Calculated properties

When Pd2Te3 [C2/m] is calculated with PET-OMat-S (machine-learned potential), the mean atomic volume is 24.5 Å³/atom.